{"compound": "BeCdTe2", "space_group": "Pmc2_1, no. 26", "method": "r²SCAN+rVV10", "elastic stiffness constant C44 [GPa]": 20.1, "elastic stiffness constant C55 [GPa]": 18.7, "elastic stiffness constant C66 [GPa]": 19.6}
{"compound": "ZrNa2Br6", "space_group": "P-31m, no. 162", "method": "r²SCAN+rVV10", "energy above the ground-state hull [meV atom⁻¹]": 0.0, "cohesive energy [eV per atom]": 3.59, "mass density [g/cm^3]": 3.75}
{"compound": "YZn4Ga2", "space_group": "Cmmm", "method": "r²SCAN", "Y-4d N(E_F) per eV per Y atom": 0.59, "Zn-3d N(E_F) per eV per Zn atom": 0.010, "Ga-4s N(E_F) per eV per Ga atom": 0.065, "Ga-4p N(E_F) per eV per Ga atom": 0.29}
{"compound": "NiAg4F6", "space_group": "P4/mnc, no. 128", "method": "r²SCAN+U", "density-of-states mass of conduction electrons [m0]": 0.39, "electron effective density of states (Nc) at 300 K [per cm³]": 6.1e+18, "energy difference from the first conduction band to the next with the same spin [eV]": 2.55, "energy separation to the opposite-spin conduction band minimum [eV]": 0.02, "hole effective mass [m0]": 5.8, "effective hole mass for density of states calculations [m0]": 6.9}